First-principles data

Within r2SCAN meta-GGA, Cs2(AsF6)F2 (C2/m) is found to have a nearest-neighbour As–F distance of 1.73 Å, a nearest-neighbour spacing d(F–F) of 1.97 Å and a nearest-neighbour Cs–F distance of 2.92 Å. Within r2SCAN meta-GGA, the Mössbauer signal from 99Ru nuclei in ThSc3Ru4 (R-3m) is found to have a mean isomer shift δ with respect to metallic ruthenium of -0.20 mm/s. Within r2SCAN+U, LiZnNiF6 (P42nm) is found to have an opposite-spin valence band edge below the VBM of 0.50 eV and an E_CBM(opposite spin) − E_CBM of 1.74 eV. Zr6AlN (R-3) was studied in r2SCAN meta-GGA, where its ρλ along the worst axis equals 21.6 ×10⁻¹⁶ Ω m². Within r2SCAN+rVV10, Na2ThAs2 (P-3m1) is found to have a modulus of elasticity in shear of 30.3 GPa, a Young modulus of 75.2 GPa, a transverse contraction ratio of 0.24, a theoretical density of 5.45 g/cm3, a K of 47.6 GPa and a universal anisotropy index A^U of 0.21. Within r2SCAN meta-GGA, La2Ir5Zn5 (Pmmm) is found to have a cell volume per atom of 17 Å3/atom. Within r2SCAN meta-GGA, NpPd2Ge2 (I4/mmm) is found to have a mean Bader atomic volume of neptunium of 21.8 Å^3, a mean Bader atomic volume of palladium of 18.6 Å^3 and a mean Bader atomic volume of germanium of 17.4 Å^3. CoPdTeO6 (P-31c) was studied in r2SCAN+U, where its total magnetic moment per atom equals 0.0 μ_B/atom.